Computed values

compound & symmetry & case & theory & mean-field T_C from force-theorem exchange parameters [K] \\
\hline
Co₆Fe₆Sc & C2/m & transition: Curie & PBE force theorem, mean field & 2034 \\